First-principles data

HISS predicts that δ′-NbN (P6₃/mmc) has a calculated energy gap of 0.00 eV. When NbN (phase not stated) is measured, the band gap is 0 eV (a metal, no gap).